Be₄NdKP₄ (No. 164) | r2SCAN (remark: 4f moments left out) | net moment: 0.00 μB/atom
ordered Cs₀.₅K₀.₅MgCl₃ (No. 187) | r2SCAN+rVV10 | net moment: 0.00 μB/atom
Na5Pb2Cl13 (P-1) | r2SCAN+rVV10 | net moment: 0.00 μB/atom
Ga₃Th₂ (No. 63) | PBE | net moment: 0.00 μB/atom
SrK₂Br₃Cl (No. 5) | r2SCAN | net moment: 0.00 μB/atom
IrBa₂I₂ (No. 166) | vdW-DF3-opt2 (remark: the magnetic order is undecided) | net moment: 0.20 μB/atom
Mg₂ScLi (No. 225) | r2SCAN | net moment: 0.00 μB/atom
Zn2P2SeS5 (P21/m) | HSE06+D3 | net moment: 0.00 μB/atom
NbOBr₂F (No. 63) | r2SCAN+rVV10 | net moment: 0.00 μB/atom
MgZrSi (P4/nmm) | r2SCAN+rVV10 | net moment: 0.00 μB/atom
Ta₃ZrC₄ (No. 166) | r2SCAN | net moment: 0.00 μB/atom
monoclinic Pt₃Si | r2SCAN | net moment: 0.00 μB/atom
SrCaZnF6 (Cmc21) | r2SCAN | net moment: 0.00 μB/atom
TlGeSbO6 (P312) | r2SCAN+rVV10 | net moment: 0.00 μB/atom
AuYSi (No. 186) | PBE | net moment: 0.00 μB/atom
rock salt PaC | r2SCAN+rVV10 | net moment: 0.00 μB/atom
Ca2CuCd2P3 (P63/mmc) | r2SCAN+rVV10 | net moment: 0.00 μB/atom
ordered K₀.₅Li₀.₅Ir₂Si₂ (No. 123) | PBE | net moment: 0.00 μB/atom
SrTlF₅ (No. 15) | r2SCAN+rVV10 | net moment: 0.00 μB/atom
NbCu₂KS₄ (No. 40) | r2SCAN | net moment: 0.00 μB/atom
PbNi₂Tb₆ (No. 71) | r2SCAN (remark: 4f moments left out) | net moment: 0.00 μB/atom
Pb₂AuCuSm₂ (No. 156) | PBEsol (remark: 4f moments left out) | net moment: 0.00 μB/atom
CuCdI3 (P-3m1) | optB86b-vdW | net moment: 0.00 μB/atom
Ni₂Y₂I (No. 164) | r2SCAN+rVV10 | net moment: 0.00 μB/atom
CsPb4LaF12 (Cmmm) | r2SCAN | net moment: 0.00 μB/atom
Sc₂AgNaO₄ (No. 164) | r2SCAN | net moment: 0.00 μB/atom
PbLaO2Br (Cmcm) | r2SCAN+rVV10 | net moment: 0.00 μB/atom
MnGa4 (Im-3m) | r2SCAN | net moment: 0.00 μB/atom
Cd₂Ni₄Ca (No. 136) | r2SCAN (remark: the magnetic order is undecided) | net moment: 0.00 μB/atom
CdLa₂Se₄ (No. 13) | r2SCAN+rVV10 | net moment: 0.00 μB/atom
PtRuAc₂Ge₂ (No. 44) | r2SCAN | net moment: 0.00 μB/atom
Cs6LaSc(AsO4)4 (Pm) | r2SCAN | net moment: 0.00 μB/atom